First-principles data

formula & case & functional & remark & transition-state energy relative to the adsorbed state [eV] & relative energy of the transition state (zero = separated reactants) [eV] & reverse reaction barrier relative to the adsorbed product state [eV] & overall energy barrier including desorption (largest rise from any state to a later one) [eV] \\
\hline
H-covered Si(001)-2×1 & reaction PH3(g) + H* → PH2* + H2(g) (exchange with a surface group; the two bonds swap partners) at a surface Ge atom next to Ge, 2.36 nm² cell & HSE06-D3(BJ)//r2SCAN+rVV10 & not checked against measurements & 2.19 & 1.89 & 2.33 & 2.19 \\